Calculated properties

CoCp(CO) adsorbed on Si-terminated CoSi2(111) by rev-vdW-DF2 (remark: this method missed its lab check) => formation energy taking Co(s), CH4(g), H2O(g) and H2(g) as the reference states 6.21 eV
alpha-quartz SiO2, Ag_i, defect charge 0, electron spin 1/2, point symmetry ~C2 by r2SCAN on HSE06 geometries (remark: this charge is never the stable one) => N↑ − N↓ summed over all Ag atoms 0.34 electrons, N↑ − N↓ summed over all O atoms 0.47 electrons, N↑ − N↓ summed over all Si atoms 0.18 electrons
gaseous TiCl2(OH), name: dichloro(hydroxo)titanium by PBE0-D3(BJ)//ωB97X-D3(BJ) (remark: not checked against measurements) => vertical ionization energy 8.79 eV, adiabatic ionization energy 8.50 eV, E(neutral) − E(anion) with both at the neutral equilibrium geometry 0.99 eV
stepped Rh(211) slab with one N-for-Rh substitution in its topmost atomic plane, N moves off-site on relaxation by rev-vdW-DF2 (remark: this method missed its lab check on pure metals; metastable, as the impurity lies lower away from the site) => ΔE_sub (N from NH3(g) − 3/2 H2(g), Rh to Rh(s)) 0.78 eV, ΔE_seg (this site minus the equivalent site at 4.5 Å depth) -2.76 eV
low-density amorphous InGaZnO4 (5.24 g/cm³), O atom (bonded to 1 In, 1 Ga and 1 Zn; 2.82 Å from the defect) at an O vacancy holding two H (charge +2; as one H on metal and a hydroxyl; the missing O was bonded to 2 Ga and 1 Zn; nearest metals Ga at 1.8 Å, Zn at 2.0 Å, Ga at 2.7 Å, Zn at 3.1 Å and Zn at 3.6 Å) by r²SCAN (remark: not checked against measurements; a learned potential made the glass; without the cell's charged background, about 0.2 eV higher per unit of positive charge; with the core hole its sign may differ) => ΔEB(O 1s, initial state) with respect to the pristine-film O average -0.17 eV, O 1s binding energy shift in the initial-state approximation, relative to the same atom without the defect 0.21 eV
gaseous SnH3(tBu), name: (tert-butyl)trihydridotin by ωB97M-V without VV10//ωB97X-D3(BJ) => electric dipole moment 0.92 D
gas-phase reaction TiBr4 → TiBr3 + Br by a collision-limit estimate on PBE0-D3(BJ) (remark: not checked against measurements) => upper-limit estimate of log10(k∞ / s⁻¹) at T = 200 °C -15.8, upper-limit estimate of log10(k∞ / s⁻¹) at T = 300 °C -10.0, upper-limit estimate of log10(k∞ / s⁻¹) at T = 400 °C -5.9
Ge-doped m-Hf0.5Zr0.5O2 (P21/c), 18.8 cat% Ge, relaxed lattice parameters and positions (zero stress), one Hf13Zr13Ge6O64 SQS, no configurational averaging by r2SCAN+rVV10 (remark: not checked against measurements; the monoclinic phase is strongly distorted) => Hill bulk modulus, BH 190 GPa, modulus of rigidity (Hill average) 81 GPa
clean NiSi(010) surface (indexed in Pnma with b as the shortest axis), surface Si atom (bonded to 4 Ni and Si, and to F of the adsorbate; level with the adsorbate-free surface's top heavy atom) beside intact adsorbed WF6, surface coverage 0.89 nm⁻² by r2SCAN+rVV10 (remark: the thin slab distorts; the surface is metastable, as it has a lower form; partly dissociated, with a bond stretched by over 18%; at best metastable, as a reacted form is lower) => d_min(Si–Ni) 2.25 Å, longest Si–Ni bond 2.40 Å, Si–Si bond length 2.46 Å, Si–F(ads) bond length 1.68 Å
HfZrO4 (space group P21), Ta on Hf's site, an ordered alloy by DD-RSH-CAM => r_min(Ta–O), charge state q = -2 2.05 Å, off-centre displacement of the Ta atom at charge -2 0.48 Å, r_min(Ta–O), charge state q = -3 1.98 Å, off-centre displacement of the Ta atom at charge -3 0.59 Å
BaF2 (space group Fm-3m, #225), (111) cleavage, fluorite structure, cleaved between atomic layers 1.79 Å apart, both surfaces F-terminated by r²SCAN => traction at a rigid opening displacement of 0.15 Å 4.17 GPa, traction at a rigid opening displacement of 0.3 Å 5.77 GPa, traction at a rigid opening displacement of 0.45 Å 6.04 GPa, traction at a rigid opening displacement of 0.6 Å 5.64 GPa, traction at a rigid opening displacement of 0.8 Å 4.77 GPa, traction at a rigid opening displacement of 1.05 Å 3.46 GPa
In-Ga-Zn oxide (amorphous, 2:1:2 metal atomic ratio), O atom (bonded to 3 In and 1 Ga; 3.62 Å from the defect) at interstitial H (charge -1; as a hydroxyl; nearest metals In at 2.6 Å, Zn at 2.7 Å, In at 2.7 Å, In at 2.7 Å and In at 2.8 Å) by r²SCAN (remark: not checked against measurements; a learned potential made the glass; it may ionize in a larger cell; metals trap two of the electrons, and in HSE06 such forms are almost never as stable as charge +1; includes a lasting rearrangement of the glass; without the cell's charged background, about 0.2 eV higher per unit of positive charge; with the core hole its sign may differ) => ΔEB(O 1s, initial state) with respect to the pristine-film O average -0.22 eV, O 1s binding energy shift in the initial-state approximation, relative to the same atom without the defect -0.10 eV